Computed values

Q: What does r2SCAN give for the (101) surface plane of tetragonal Ti$_{2}$CO [I4$_{1}$/amd, tetragonal]?
A: The specific surface energy is 1.82 J/m^2.

Q: What does DD-r²SCANH with spin-orbit coupling give for orthorhombic Zn$_{2}$InPN$_{4}$ [Pmn2$_{1}$, orthorhombic]?
A: The calculated electronic band gap is 3.26 eV.

Task: estimate the r2SCAN result for the (114) surface of scheelite-type LuVO4 [I41/a].
Answer: specific surface energy 1.02 J/m^2

Q: What does r2SCAN give for Pt4B3 [C2/c]?
A: The lowest principal value of ρ$_{e}$-ph at 300 K from the r2SCAN functional is 22.99 μΩ-cm.

Task: estimate the r2SCAN result for orthorhombic MgAg$_{2}$ [Cmcm, orthorhombic].
Answer: mass density 7.53 g/cm^3, E$_{hull}$ (compound itself excluded from the hull) 12 meV per atom, atomisation energy per atom 2.63 eV/atom and N(E$_{F}$) 0.30 per eV per atom

Q: What does HSE06, on the structure from r²SCAN+U give for Gd2TiO5 [Pnma]?
A: The optical dielectric constant is 3.99.

Task: estimate the r2SCAN result for orthorhombic ScFeSi [Pnma, orthorhombic].
Answer: mean atomic volume 15.4 Å^3/atom

Task: estimate the r²SCAN, with independent particles result for L10 CoPt [P4/mmm].
Answer: extinction coefficient k of the film at 248 nm 2.32 and thin-film refractive index (n) at λ = 248 nm 1.41

Q: What does r2SCAN give for monoclinic Pd$_{8}$GaGe$_{2}$ [C2/m, monoclinic]?
A: The incompressibility is 160 GPa.

Task: estimate the r2SCAN result for tetragonal Mg$_{2}$ZrO$_{4}$ [P4$_{1}$22, tetragonal].
Answer: incompressibility 144 GPa

Q: What does r²SCAN+U, with HSE06's ε∞ give for triclinic MgFeVMo$_{3}$O$_{14}$ [P1, triclinic]?
A: The wavenumber of the highest vibrational mode at the Brillouin zone center with TO–LO splitting is 1041 cm⁻¹.

Task: estimate the r²SCAN+rVV10 result for orthorhombic Ba$_{6}$P$_{3}$O [Cmc2$_{1}$, orthorhombic] (remark: the magnetic order is undecided).
Answer: magnetic moment 0.09 μB/atom